According to r2SCAN, LiTaO2 (space group P-6m2) has a cell volume per atom of 9.6 Å^3/atom.
According to HSE06, CsSeH (space group #36) has a cell volume per atom of 32.9 Å^3/atom.
At the r2SCAN level, YTcSi3 (space group #107) shows a cell volume per atom of 17.4 Å^3/atom.
At the r2SCAN level, Al5O6 (space group P21/m) shows a cell volume per atom of 10.8 Å^3/atom.
According to r2SCAN, Re6RuCN2 (space group #187) has a cell volume per atom of 11.7 Å^3/atom.
According to r2SCAN, ScTaGe (space group P4/nmm) has a cell volume per atom of 18.9 Å^3/atom.
At the r2SCAN level, CsAgPaAsSe2 (space group Cmcm) shows a cell volume per atom of 30.3 Å^3/atom.
At the r2SCAN+rVV10 level, KLi2Zr3Rh2Pt2Bi3Te2 (space group #115) shows a cell volume per atom of 23.2 Å^3/atom.